First-principles data

r2SCAN gives LuRh2 Laves phase a width of the hyperbolic range of photon energy of 0.00 eV, a chroma C* of 4, a lightness L* of 83, a redness a* of 3, a yellowness b* of 3 and a least plasma energy over polarisations of 3.84 eV. r2SCAN+rVV10 predicts that BaMg4Si2 (space group Cmmm) has a width of the hyperbolic range of photon energy of 0.00 eV, a chroma C* of 2, a lightness L* of 81, a redness a* of 0.00, a yellowness b* of -2 and a least plasma energy over polarisations of 3.46 eV. r2SCAN predicts that Mg2Pd (space group Pnma) has a width of the hyperbolic range of photon energy of 0.00 eV, a chroma C* of 13, a lightness L* of 90, a redness a* of -2, a yellowness b* of 13 and a least plasma energy over polarisations of 5.79 eV. r2SCAN gives NiCuAl2 (space group P4/mmm) a width of the hyperbolic range of photon energy of 0.00 eV, a chroma C* of 1, a lightness L* of 80, a redness a* of -1, a yellowness b* of 0.00 and a least plasma energy over polarisations of 6.87 eV. r2SCAN predicts that ScPdGa (space group Pnma) has a width of the hyperbolic range of photon energy of 0.00 eV, a chroma C* of 4, a lightness L* of 75, a redness a* of 2, a yellowness b* of 4 and a least plasma energy over polarisations of 3.73 eV. r2SCAN+rVV10 predicts that Li2InBi (space group Fm-3m) has a width of the hyperbolic range of photon energy of 0.00 eV, a chroma C* of 2, a lightness L* of 92, a redness a* of -1, a yellowness b* of 2 and a least plasma energy over polarisations of 1.70 eV. r2SCAN gives HgCd2 (space group I4/mmm) a width of the hyperbolic range of photon energy of 0.00 eV, a chroma C* of 5, a lightness L* of 91, a redness a* of 0.00, a yellowness b* of -4 and a least plasma energy over polarisations of 7.95 eV. r2SCAN+rVV10 gives Y2PbC (space group P63/mmc) a width of the hyperbolic range of photon energy of 0.55 eV, a chroma C* of 10, a lightness L* of 76, a redness a* of -2, a yellowness b* of 10 and a least plasma energy over polarisations of 1.29 eV. r2SCAN gives Pd3Ga2Al3Si (space group Imm2) a width of the hyperbolic range of photon energy of 0.00 eV, a chroma C* of 37, a lightness L* of 85, a redness a* of 6, a yellowness b* of 37 and a least plasma energy over polarisations of 6.88 eV. r2SCAN gives ScIrSn4 (space group P4/nbm) a width of the hyperbolic range of photon energy of 0.00 eV, a chroma C* of 1, a lightness L* of 76, a redness a* of 0.00, a yellowness b* of -1 and a least plasma energy over polarisations of 2.44 eV. r2SCAN gives CaNiGe (space group P4/nmm) a width of the hyperbolic range of photon energy of 0.00 eV, a chroma C* of 13, a lightness L* of 75, a redness a* of -7, a yellowness b* of 11 and a least plasma energy over polarisations of 2.74 eV. r2SCAN gives β-BaZn2As2 (space group I4/mmm) a width of the hyperbolic range of photon energy of 0.00 eV, a chroma C* of 5, a lightness L* of 70, a redness a* of -1, a yellowness b* of -5 and a share of sunlight that a flat surface absorbs of 63 %. r2SCAN predicts that beta-PdZn (space group P4/mmm) has a width of the hyperbolic range of photon energy of 0.00 eV, a chroma C* of 8, a lightness L* of 80, a redness a* of 1, a yellowness b* of 8 and a least plasma energy over polarisations of 6.38 eV. r2SCAN predicts that CaMgIn4Sn2 (space group P4/mmm) has a width of the hyperbolic range of photon energy of 0.00 eV, a chroma C* of 1, a lightness L* of 92, a redness a* of 1, a yellowness b* of 1 and a least plasma energy over polarisations of 7.43 eV. r2SCAN predicts that C14 MgIr2 has a width of the hyperbolic range of photon energy of 0.00 eV, a chroma C* of 3, a lightness L* of 84, a redness a* of -3, a yellowness b* of 0.00 and a least plasma energy over polarisations of 4.13 eV. r2SCAN predicts that Sc2C (space group P-3m1) has a width of the hyperbolic range of photon energy of 0.00 eV, a chroma C* of 6, a lightness L* of 64, a redness a* of -4, a yellowness b* of 3 and a least plasma energy over polarisations of 2.34 eV. r2SCAN predicts that CrB-type SrSi (space group Cmcm) has a width of the hyperbolic range of photon energy of 0.00 eV, a chroma C* of 7, a lightness L* of 69, a redness a* of -6, a yellowness b* of 3 and a least plasma energy over polarisations of 1.54 eV. r2SCAN+rVV10 gives YNiSb2 (space group P4/nmm) a width of the hyperbolic range of photon energy of 0.00 eV, a chroma C* of 9, a lightness L* of 73, a redness a* of 3, a yellowness b* of -9 and a least plasma energy over polarisations of 2.56 eV. r2SCAN gives Heusler LiPd2Ge a width of the hyperbolic range of photon energy of 0.00 eV, a chroma C* of 22, a lightness L* of 76, a redness a* of 8, a yellowness b* of 20 and a least plasma energy over polarisations of 7.22 eV. r2SCAN+rVV10 gives K2Na6Ni3Ga4 (space group P-3m1) a width of the hyperbolic range of photon energy of 0.00 eV, a chroma C* of 13, a lightness L* of 85, a redness a* of 0.00, a yellowness b* of 13 and a least plasma energy over polarisations of 1.34 eV. r2SCAN predicts that Li2Cd2In (space group R-3m) has a width of the hyperbolic range of photon energy of 0.00 eV, a chroma C* of 2, a lightness L* of 84, a redness a* of 1, a yellowness b* of -2 and a least plasma energy over polarisations of 5.01 eV. r2SCAN+rVV10 gives In5Sn3Ta4S8 (space group P3m1) a width of the hyperbolic range of photon energy of 0.24 eV, a chroma C* of 10, a lightness L* of 81, a redness a* of 4, a yellowness b* of 9 and a share of sunlight that a flat surface absorbs of 35 %. r2SCAN predicts that Li2PtSi (space group F-43m) has a width of the hyperbolic range of photon energy of 0.00 eV, a chroma C* of 27, a lightness L* of 92, a redness a* of -3, a yellowness b* of 27 and a least plasma energy over polarisations of 7.73 eV. r2SCAN predicts that BaSnGe4 (space group P6/mmm) has a width of the hyperbolic range of photon energy of 1.17 eV, a chroma C* of 1, a lightness L* of 87, a redness a* of 1, a yellowness b* of 1 and a least plasma energy over polarisations of 2.91 eV.